DFT results

Crystal & System & Method & Result \\
\hline
gas-phase oxygen transfer Rh(acac)(cod) + N2O → RhO(acac)(cod) + N2 & acac: acetylacetonate, cod: 1,5-cyclooctadiene & ωB97X-D3(BJ) & length of the newly formed Rh–O bond in the first product 1.72 angstrom; first-product Mayer bond order for the newly created Rh–O bond 1.67; Hirshfeld partial charge on the Rh atom of the first product 0.45 e \\
an intermediate of the gas-phase ligand exchange Rh(C2H4)2(acac) + AlCl3 → Rh(C2H4)2Cl + Al(acac)Cl2 & singlet, with both the old and the new bonds; acac: acetylacetonate & ωB97X-D3(BJ) & Rh-O bond length (bond that breaks during the reaction) 2.18 angstrom; MBO of the Rh–O bond that breaks in the reaction 0.11; Al-Cl bond length (bond that breaks during the reaction) 2.41 angstrom; MBO of the Al–Cl bond that breaks in the reaction 0.50; Rh-Cl bond distance (bond that forms during the reaction) 2.36 angstrom; Mayer bond order (MBO) of the Rh–Cl bond created during the reaction 0.62 \\